DFT results

When Hf4GaPb (I422, No. 97) (on the lattice of Hf4AlPb) is calculated with HSE06, the calculated VBM–CBM gap is 0.0 eV.
When Ta5Zn (P-62m, No. 189) is calculated with optB86b-vdW, the V/N is 18 Å^3/atom.
We ran PBEsol on Hf2NbSi (P4/mmm, No. 123) and found that its V/N is 18 Å^3/atom.
When Sc2Co2Al (Immm, No. 71) is calculated with MACE-MPA-0 (machine-learned potential), the ΔE_f is -0.5 eV/atom.
When ZrTiTa2Mo6 (Amm2) is calculated with SCAN+rVV10, the density of states N(E) averaged over approximately E_F ± 0.4 eV is 0.825 states/eV per atom.
When TiAl3-type Pd3In (I4/mmm) (-1% biaxial strain in the (110) plane) is calculated with r2SCAN, the density of states N(E) averaged over approximately E_F ± 0.2 eV is 0.357 states/eV per atom, the average electron speed at the Fermi level is 7.357 10⁵ m/s, the E(ε) − E(0) is 2.025 meV/atom and the avg. in-plane stress (+ = tension) is -2.011 GPa.
When WMoS3Se (P3m1, No. 156) (+1.2% uniaxial strain along [0001]) is calculated with rev-vdW-DF2, the calculated VBM–CBM gap is 0.8 eV.
We ran PET-OMAD-S (machine-learned potential) on LaAgPdAu (Pmmm) (remark: doubtful: it relaxed to a cell whose proportions differ from the given one's by over 8%) and found that its V/N is 21 Å^3/atom.